Computed values

At the TASK level, a P vacancy with added F near the interface of pseudomorphic In<sub>0.5</sub>Ga<sub>0.5</sub>As on InP(001) (InP side of interface 1, d = 2.3 Å) (remark: one site in one model; includes a wider rearrangement of the stack; the same calculation in HSE06 missed its lab check) shows a Fermi level position above the In<sub>0.5</sub>Ga<sub>0.5</sub>As VBM where the stable charge state changes between +2 and 0 of 0.19 eV.
At the rev-vdW-DF2//r2SCAN+rVV10 level, the reaction OH* + aniline → NHPh* + H2O (surface group's replacement) on hydroxylated bixbyite Y2O3(111), with 3.1 bridging OH per nm² (1.94 nm² cell) (remark: not checked against measurements; a higher saddle may lie on the way; the path ends above the lowest product, and the step's own rise may be far lower; the product isn't quite the equation's) shows an overall energy barrier including desorption (largest rise from any state to a later one) of 1.99 eV.